First-principles data

formula  system  method  remark  shortest nonbonded distance from adsorbate O to surface Si [Å]  largest change in C-O bond length on adsorption [Å]
CO<sub>2</sub> adsorption on Si(100)-2×1 with a single F on each atom of every dimer  molecular adsorption, coverage 0.85 nm⁻²  r²SCAN+rVV10  at best metastable, as a reacted form is lower in r2SCAN+rVV10  3.09  0.007